compound & symmetry & case & theory & result & observed \\
\hline
beta-SnSe & Cmcm & - & vdW-DF3-opt2 & calculated density 6.18 g/cm³; energy above the lowest-energy combination of other phases 7 meV per atom & SnSe (orthorhombic distorted rock salt, Pnma): density = 6.18 g/cm³ (300 K) \\
orthorhombic ZrAlScO5 & Pbam & no spin & r2SCAN+U & calculated density 4.55 g/cm³ & - \\
wolframite-type VInO4 & - & - & r2SCAN meta-GGA & calculated density 5.79 g/cm³; E_coh per atom 5.30 eV per atom & VInO4 (phase not stated): density = 4.61 g/cm³ (crystalline phase) \\
triclinic Ru2Zn2O5 & P-1 & - & r2SCAN meta-GGA & calculated density 6.82 g/cm³; E_coh per atom 4.39 eV per atom & - \\
orthorhombic InZn2Co & Pmmn & - & r2SCAN+rVV10 & calculated density 8.30 g/cm³; energy above the lowest-energy combination of other phases 135 meV per atom; E_coh per atom 2.67 eV per atom; density of states at the Fermi level 0.30 per eV per atom & - \\
tetragonal Ga2Rh4NiV & P4/mmm & - & DFT (PBEsol) & calculated density 10.52 g/cm³; density of states at the Fermi level 0.66 per eV per atom & - \\
orthorhombic Y3Ge & Pnma & - & r2SCAN meta-GGA & calculated density 4.95 g/cm³; E_coh per atom 4.65 eV per atom; density of states at the Fermi level 0.408 per eV per atom & - \\
orthorhombic AuNiB & Pmmn & - & r2SCAN meta-GGA & calculated density 13.25 g/cm³; energy above the lowest-energy combination of other phases 14 meV per atom; E_coh per atom 4.91 eV per atom; density of states at the Fermi level 0.28 per eV per atom & - \\
tetragonal Fe2YB2 & I4/mmm & - & r2SCAN meta-GGA & calculated density 6.19 g/cm³; energy above the lowest-energy combination of other phases 48 meV per atom; E_coh per atom 5.51 eV per atom; density of states at the Fermi level 0.33 per eV per atom & - \\
orthorhombic WAg2CaS4 & Imma & - & r2SCAN meta-GGA & calculated density 5.28 g/cm³; energy above the lowest-energy combination of other phases 272 meV per atom; E_coh per atom 4.18 eV per atom; density of states at the Fermi level 0.24 per eV per atom & - \\
LaCuO3 & C2/m & - & r2SCAN+U & calculated density 5.92 g/cm³; energy above the lowest-energy combination of other phases -8 meV per atom & - \\
rhombohedral CrCu4Se5 & R-3m & - & r2SCAN+rVV10 & calculated density 6.03 g/cm³; energy above the lowest-energy combination of other phases 33 meV per atom; density of states at the Fermi level 0.44 per eV per atom & - \\
trigonal PtNi8 & P-3m1 & - & r2SCAN meta-GGA & calculated density 10.83 g/cm³; energy above the lowest-energy combination of other phases 76 meV per atom; E_coh per atom 4.73 eV per atom; density of states at the Fermi level 1.07 per eV per atom & - \\
trigonal AlPt3O2 & P-3m1 & - & r2SCAN meta-GGA & calculated density 14.71 g/cm³; energy above the lowest-energy combination of other phases 23 meV per atom; E_coh per atom 5.83 eV per atom; density of states at the Fermi level 0.58 per eV per atom & - \\
hexagonal GaFe2TiC2 & P6_3/mmc & - & DFT (PBEsol) & calculated density 6.89 g/cm³; energy above the lowest-energy combination of other phases -6 meV per atom; density of states at the Fermi level 0.68 per eV per atom & - \\
monoclinic CuCo2Ge3 & P2_1/c & - & r2SCAN meta-GGA & calculated density 8.21 g/cm³; energy above the lowest-energy combination of other phases 61 meV per atom; E_coh per atom 4.17 eV per atom; density of states at the Fermi level 0.30 per eV per atom & - \\